Simulation summary

Calculations on the (110) tetragonal Zn3Cu2Nb surface in #123 (8.0 Å film) with r2SCAN+SOC (remark: doubtful: it includes the strain energy of another functional's geometry) yield a specific surface energy of 1.66 J m⁻².

With optB88-vdW, we obtain for the (010) surface plane of orthorhombic germanium(IV) sulfide (GeS2) in #43 (9.4 Å film) (remark: doubtful: it includes the strain energy of another functional's geometry) a specific surface energy of 0.35 J m⁻².

Calculations on the (110) tetragonal Ru3Nb5 surface in #123 (11.2 Å film) with r2SCAN+SOC (remark: doubtful: it includes the strain energy of another functional's geometry) yield a specific surface energy of 2.26 J m⁻².

With HSE06, we obtain for the (10-10) rhombohedral W3V3Ge2 surface in #155 (5.9 Å film) (remark: doubtful: it includes the strain energy of another functional's geometry) a specific surface energy of 2.88 J m⁻².

Calculations on the (001) surface of SrAg2Te2 in C2/c (10.1 Å film) with r2SCAN+D3(BJ)-ATM yield a specific surface energy of 0.31 J m⁻².

Calculations on the (010) orthorhombic NiMgSi surface in #62 (4.0 Å film) with MACE-MPA-0 (machine-learned potential) yield a specific surface energy of 1.20 J m⁻².

Calculations on the (010) monoclinic ordered GaP0.5As0.5 surface in #11 (17.6 Å film) with r2SCAN+SOC (remark: doubtful: it includes the strain energy of another functional's geometry) yield a specific surface energy of 0.84 J m⁻².

Calculations on the (11-20) surface plane of rhombohedral zinc(II) selenide (ZnSe) in #160 (9.9 Å film) with PET-OMat-S+D3(BJ) (machine-learned potential) yield a specific surface energy of 0.52 J m⁻². In the lab, ZnSe (F-43m) shows a surface energy of 0.6 J/m² ((110) face, fracture energy, fracture experiments).

With SevenNet-0 (machine-learned potential), we obtain for the (11-20) surface of hcp Au in P63/mmc (7.1 Å film) a specific surface energy of 0.84 J m⁻². In experiments on Au (Fm-3m), the mean surface energy is 1.41 J/m² (at melting point, in vacuum, zero creep).

Calculations on the (10-10) hexagonal Ga3PdLa3Ge2 surface in #189 (18.8 Å film) with r2SCAN+SOC (remark: doubtful: it includes the strain energy of another functional's geometry) yield a specific surface energy of 0.84 J m⁻².

Calculations on the (010) monoclinic RuTi3Zr2N6 surface in #12 (13.8 Å film) with PET-OMat-S (machine-learned potential) yield a specific surface energy of 2.19 J m⁻².

With BEEF-vdW, we obtain for the (11-20) surface of HfTiInN in P-3m1 (7.9 Å film) (remark: doubtful: it includes the strain energy of another functional's geometry) a specific surface energy of 1.76 J m⁻².